r²SCAN+rVV10//rev-vdW-DF2 gives the reaction Rh(EtCp)(chd)* → Rh(chd)* + (EtCp)* on Rh(211) precovered with 11.2 H per nm² (1.78 nm² cell, chd: 1,3-cyclohexadiene) (remark: the same calculation in rev-vdW-DF2 missed its lab check on clean surfaces' barriers; the saddle has no imaginary mode on a rigid slab; an earlier saddle may be higher; the slab's lower magnetic state isn't used) an activation barrier relative to the adsorbed reactant of 0.19 eV and an ETS relative to the gas-phase reactant of -3.38 eV.

optB88-vdW//rev-vdW-DF2 predicts that *H₂O → *OH + *H on PF₃*-precovered Ru(0001), 2.9 PF₃* nm⁻² (1.02 nm² of surface per periodic cell) (remark: the same calculation in rev-vdW-DF2 missed its lab check on clean surfaces' barriers) has an activation barrier relative to the adsorbed reactant of 0.97 eV, a reverse activation energy relative to the separately adsorbed products of 1.29 eV and a ΔEa,app (covered − clean), with gas-phase reference states of -0.02 eV.

rev-vdW-DF2 gives chlorine transfer from SiBr₃Cl* to the Sc/Si-terminated ScSi(010) surface (c < a < b axis convention) to give SiBr₃* and Cl* (remark: this method missed its lab check; the path may rise further; it probably has a faster way to split; only an estimate, as no saddle converged; further bonds break past the saddle) an activation barrier relative to the adsorbed reactant of 0.00 eV and an ETS relative to the gas-phase reactant of -3.23 eV.

r²SCAN+rVV10//rev-vdW-DF2 gives the reaction Al(C2H5)2(dmap)* → Al(C2H5)2* + dmap* on Al-terminated NiAl(100) (dmap: 1-dimethylamino-2-propoxide) (remark: the same calculation in rev-vdW-DF2 missed its lab check) an activation barrier relative to the adsorbed reactant of 0.46 eV and an ETS relative to the gas-phase reactant of -2.06 eV.

r²SCAN+rVV10//rev-vdW-DF2 gives H transfer to the surface (SiH₃N(CH₃)₂* → SiH₂N(CH₃)₂* + H*) on the Si-terminated (112) slab of tetragonal WSi₂ with a preadsorbed Br layer of 6.4 atoms nm⁻² (1.24 nm² of surface per periodic cell) (remark: the same calculation in rev-vdW-DF2 missed its lab check on clean surfaces' barriers; the surface itself rearranges; the layer has a lower arrangement that the search missed; the layer rearranges into a higher form than its reference, and a lower one may exist; DFT didn't follow the whole path) an activation barrier relative to the adsorbed reactant of 0.93 eV.

rev-vdW-DF2 predicts that the reaction MoO(acac)2(OH)* → MoO(acac)2* + OH* on Mo(111) (acac: acetylacetonate) (remark: this method missed its lab check; close to its periodic image, so may depend on the cell's size) has an activation barrier relative to the adsorbed reactant of 0.38 eV.

r²SCAN+rVV10//rev-vdW-DF2 gives the reaction Ta(CH3C(CH2)(CH3)N)(N(CH3)2)3* → Ta(N(CH3)2)3* + CH3C(CH2)(CH3)N* on N-terminated ε-TaN(10-11) (remark: the same calculation in rev-vdW-DF2 missed its lab check) an activation barrier relative to the adsorbed reactant of 1.61 eV.

rev-vdW-DF2 gives the reaction Al(CH2CHCH2)(N(CH3)2)* → Al(N(CH3)2)* + CH2CHCH2* on Al-terminated Ni2Al3(10-11) (remark: this method missed its lab check; the barrier may be too low, as DFT didn't follow the whole path) an activation barrier relative to the adsorbed reactant of 1.02 eV.

RPBE//rev-vdW-DF2 predicts that AlH₂(acac)* decomposition to AlH₂* and acac* over Al/Ru-terminated RuAl(110) (acac: acetylacetonate) (remark: only an estimate, as no saddle converged) has an activation barrier relative to the adsorbed reactant of 3.65 eV and an ETS relative to the gas-phase reactant of 0.78 eV.

r²SCAN+rVV10//rev-vdW-DF2 predicts that CHNH₂_ads → CNH₂_ads + H_ads on silicon-terminated Mo₅Si₃(110) (remark: the same calculation in rev-vdW-DF2 missed its lab check) has an activation barrier relative to the adsorbed reactant of 0.72 eV.

r²SCAN+rVV10//rev-vdW-DF2 predicts that the decomposition step of surface-bound cyclic CH(SiI₃)CHCHCHCH to cyclic CH(SiI₂)CHCHCHCH plus adsorbed I on Co/Si-terminated CoSi₂(110) (remark: the same calculation in rev-vdW-DF2 missed its lab check; DFT didn't follow the whole path) has an activation barrier relative to the adsorbed reactant of 0.49 eV and an ETS relative to the gas-phase reactant of -1.54 eV.

r²SCAN+rVV10//rev-vdW-DF2 gives the reaction Ir(MeCp)(cod)* → Ir(cod)* + (MeCp)* on Ir(100) (cod: 1,5-cyclooctadiene) (remark: the same calculation in rev-vdW-DF2 missed its lab check; the path may rise further; only an estimate, as no saddle converged) an activation barrier relative to the adsorbed reactant of 0.11 eV and an ETS relative to the gas-phase reactant of -2.00 eV.

optB88-vdW//rev-vdW-DF2 predicts that the reaction CH3NCH2CH(CH3)O* → CH3CHCH2NCH3* + O* on Al/Cu-terminated θ-CuAl2(101) (remark: the same calculation in rev-vdW-DF2 missed its lab check) has an activation barrier relative to the adsorbed reactant of 0.84 eV.

rev-vdW-DF2 predicts that the reaction Hf(N(CH3)2)3(Cp)* → Hf(CH3NCH2)(N(CH3)2)2(Cp)* + H* on Hf/N-terminated HfN(100) (remark: this method missed its lab check) has an activation barrier relative to the adsorbed reactant of 1.14 eV and an ETS relative to the gas-phase reactant of -1.21 eV.

optB88-vdW//rev-vdW-DF2 predicts that the reaction Al(iPr-amd)Cl* → Al(iPr-amd)* + Cl* on Al/Cu-terminated η2-CuAl(001) (axes b < c < a) (iPr-amd: N,N'-diisopropylacetamidinate) (remark: the same calculation in rev-vdW-DF2 missed its lab check) has an activation barrier relative to the adsorbed reactant of 1.04 eV.

optB88-vdW//rev-vdW-DF2 gives the reaction Si3H8* → SiH3SiH2* + SiH3* on Ni-terminated δ-Ni2Si(100) (axes b < a < c) precovered with 5.7 Cl per nm² (1.05 nm² of surface per periodic cell) (remark: the same calculation in rev-vdW-DF2 missed its lab check on clean surfaces' barriers; an adsorbed state may be short-lived; it may split as it lands; only an estimate, as no saddle converged) an activation barrier relative to the adsorbed reactant of 0.89 eV.

RPBE//rev-vdW-DF2 predicts that the decomposition of adsorbed CH₂CHCHC to adsorbed CHCHCHC and adsorbed H on silicon-terminated HfSi(210) (indexed with b < c < a) has an activation barrier relative to the adsorbed reactant of 1.19 eV.

RPBE//rev-vdW-DF2 gives the reaction Ni(iPr-amd)2* → Ni(iPr-amd)* + iPr-amd* on Ni/Si-terminated NiSi(111) precovered with 0.6 iPr-amd per nm² (1.54 nm² cell, iPr-amd: N,N'-diisopropylacetamidinate) (remark: the surface itself rearranges; the layer rearranges into a higher form than its reference, and a lower one may exist; DFT didn't follow the whole path; the reactant is unbound in this method, so this means little) an activation barrier relative to the adsorbed reactant of 1.12 eV.

optB88-vdW//rev-vdW-DF2 predicts that ligand release Al(CH₃CH(CH₂)CH₃)F* → AlF* + CH₃CH(CH₂)CH₃* on the Al-terminated D023 ZrAl₃(110) slab (remark: the same calculation in rev-vdW-DF2 missed its lab check) has an activation barrier relative to the adsorbed reactant of 0.65 eV.

optB88-vdW//rev-vdW-DF2 gives the reaction TiCpCl3* → Ti(cyclo[CCHCHCHCH])Cl3* + H* on Al-terminated γ-TiAl(110) precovered with 3.7 CH3CH(CH2)CH3 per nm² (1.37 nm² of surface per periodic cell) (remark: the same calculation in rev-vdW-DF2 missed its lab check on clean surfaces' barriers; the surface itself rearranges; the layer rearranges into a higher form than its reference, and a lower one may exist; may include a further rebuilding of the surface) an activation barrier relative to the adsorbed reactant of 1.85 eV and an ETS relative to the gas-phase reactant of 1.11 eV.

optB88-vdW//rev-vdW-DF2 predicts that bond scission in SiI₂* yielding SiI* + I* on Si-terminated TaSi₂(101̄2) after adsorption of an additional 15.7 Si atoms nm⁻² (1.53 nm² of surface per periodic cell) (remark: the same calculation in rev-vdW-DF2 missed its lab check on clean surfaces' barriers; the surface itself rearranges; the layer rearranges into a lower form than its reference; the barrier may be too high, as the path starts above the reactants' lowest state; counts from the reactant's rearranged layer; the top may be too high, as its layer is in a higher form than the reactant's; the layer is metastable) has an activation barrier relative to the adsorbed reactant of 0.49 eV and a reverse activation energy relative to the separately adsorbed products of 0.72 eV.

RPBE//rev-vdW-DF2 gives Si₂Cl₆* → SiCl₂SiCl₃* + Cl* on C54-TiSi₂(111), Si-terminated, 8.8 Cl nm⁻² precoverage (1.36 nm² of surface per periodic cell) (remark: the surface itself rearranges; the layer rearranges into a lower form than its reference; the layer has a lower arrangement that the search missed; counts from the reactant's rearranged layer; the search may have missed a lower arrangement of the layer; may include a further rebuilding of the surface; the reactant is unbound in this method, so this means little) an activation barrier relative to the adsorbed reactant of 3.07 eV.

optB88-vdW//rev-vdW-DF2 predicts that the SiH₃Cl* → SiH₂Cl* + H* reaction on PF₃-precovered (3.1 PF₃/nm²) RuSi(110) of CsCl type with Ru/Si termination (0.97 nm² of surface per periodic cell) (remark: the same calculation in rev-vdW-DF2 missed its lab check on clean surfaces' barriers; it may split as it lands) has an activation barrier relative to the adsorbed reactant of 0.25 eV.

r²SCAN+rVV10//rev-vdW-DF2 gives the surface reaction AlH(CH₃)₂(ads) → Al(CH₃)₂(ads) + H(ads) on Al/Sc-terminated Al₃Sc(111) initially covered with 8.6 Br adatoms per nm² (1.16 nm² of surface per periodic cell) (remark: the same calculation in rev-vdW-DF2 missed its lab check on clean surfaces' barriers; the saddle has no imaginary mode on a rigid slab) an activation barrier relative to the adsorbed reactant of 0.00 eV.